Calculated properties

r2SCAN+U gives the cerium yttrium scandium oxide CeYSc2O6 (Pmc2_1, no. 26) a calculated density of 5.43 g/cc and a formation energy with respect to competing phases of 14 meV atom⁻¹. r2SCAN meta-GGA predicts that CdGa2Te2Se2 (C2) has a calculated density of 5.35 g/cc and a formation energy with respect to competing phases of 10 meV atom⁻¹. r2SCAN+D4 predicts that (N2)(S8)2(NS4Cl)(AsCl3) (P1, no. 1) has a calculated density of 1.96 g/cc and a formation energy with respect to competing phases of 78 meV atom⁻¹. r2SCAN meta-GGA gives La2NiTiO6 (P21/c) a calculated density of 6.59 g/cc, a formation energy with respect to competing phases of -30 meV atom⁻¹ and an atomisation energy per atom of 6.63 eV/atom. r2SCAN meta-GGA predicts that intermetallic LuMn2 (Cmcm, no. 63) has a calculated density of 8.35 g/cc and an atomisation energy per atom of 3.53 eV/atom. r2SCAN+U gives the calcium manganese technetium oxide CaMnTc2O6 (R3, no. 146) a calculated density of 5.62 g/cc and a formation energy with respect to competing phases of 38 meV atom⁻¹. r2SCAN meta-GGA predicts that CsFe(CO3)2 (R-3, no. 148) has a calculated density of 3.65 g/cc and an atomisation energy per atom of 5.42 eV/atom. r2SCAN+rVV10 gives tetragonal TlInTe2 a calculated density of 7.27 g/cc, a formation energy with respect to competing phases of -83 meV atom⁻¹ and an atomisation energy per atom of 2.98 eV/atom.